O vacancy holding one H in amorphous In-W oxide (In:W = 5:1), mean over 3 sites with 2 In around the site, Fermi level at the conduction band minimum, against ½O2 and ½H2
functional: HSE06 hybrid DFT
remark: a learned potential made the glass; not checked against measurements; single trapped electrons weren't searched, and may be lower in hybrids
formation energy in charge state +1: 3.19 eV

bare Pt(111), reaction TiCl3* → TiCl2* + Cl* (further dissociation; following TiCl4 → TiCl3* + Cl*; the grafted Ti is bonded to three Pt of the surface), 1.07 nm² cell
functional: r²SCAN+rVV10
remark: not checked against measurements; a higher saddle may lie on the way; its electronic state is in doubt; the saddle covers only part of the step; the saddle may be that of another motion
activation energy: 0.49 eV
ΔE‡_rev: 0.13 eV